| Formula | Space group | Case | Theory | Result |
|---|---|---|---|---|
| Ca3Pd2Ga9 | Immm | (130) surface | DFT-r2SCAN | specific surface energy 1.0 J m-2 |
| Cu4Ge | I4/m | O(i) | DFT-r2SCAN | O binding energy (one added atom) 0.13 eV; relaxation volume Ω_rel of an interstitial oxygen atom 13.4 Å^3; ΔM_tot of the cell on adding one O atom 0.00 μ_B |
| Cu3Pd5 | Cmmm | - | r²SCAN+rVV10 | specific surface energy of the easiest face in its most favourable termination 1.80 J m-2; electron work function for the energetically most favorable surface orientation and termination 5.19 eV |
| AuGe63 | P-43m | - | DFT-r2SCAN | formation enthalpy 0.0 eV atom⁻¹ |
| Zr5Sn5O14 | P1 | (1-11) surface | r²SCAN+U+rVV10 | specific surface energy 0.8 J m-2 |
| Cd2Cu2Ba2S5 | C2/m | - | r²SCAN+rVV10 | formation enthalpy -1.3 eV atom⁻¹ |
| lead-tin yellow type I (SnPb2O4) | P42/mbc | - | DFT-r2SCAN | ρ 8.06 g/cm^3; ΔE vs. competing phases -24 meV per atom; cohesive energy per atom 4.43 eV atom⁻¹ |
| Ga2PdLu | Cmcm | - | DFT-PBEsol | average surface energy of the equilibrium crystal shape 1.497 J m-2; percentage area of the main crystallographic form in the equilibrium habit 33 %; equilibrium morphology flatness 1.03; elongation ratio of the Wulff shape 1.04; Wadell sphericity of the Wulff polyhedron 0.96; nanoparticle formation energy (size 5 nm) -0.607 eV atom⁻¹ |